At the r2SCAN level, ZnP₂H₂ (#5) shows a net spin moment of 0.00 μB/atom.

According to r2SCAN, SnSi10N12 (I-43m) has a net spin moment of 0.00 μB/atom.